{"compound": "Sr2Al2Si2P5N", "space_group": "P1", "method": "TPSS", "remark": "doubtful: it includes the strain energy of another functional's geometry", "energy of mixing from SrAlSiN3 and SrAlSiP3 in the P21 structure [meV/atom]": 27.98}